Computed values

1. fluorinated wurtzite ZnO(0001), with 5.6 bridging F per nm², recoil ejection of O from the surface, primary knock-on atom O, 1.69 Å deeper than the outermost atom, 4 O–Zn bonds to the slab, directed along the normal toward vacuum, 1.08 nm² cell, 0 K: r2SCAN molecular dynamics (remark: not checked against measurements) estimated outward kinetic energy of the ejected O atom after a recoil of 8.959 eV 0.24 eV, estimated outward kinetic energy of the ejected O atom after a recoil of 10.05 eV 1.68 eV